1. Li2AuBi (space group F-43m): the RPA on formation and cohesion (on PBEsol's orbitals) atomisation energy per atom within the random phase approximation (RPA) 2.62 eV per atom, random-phase-approximation (RPA) formation energy -0.45 eV per atom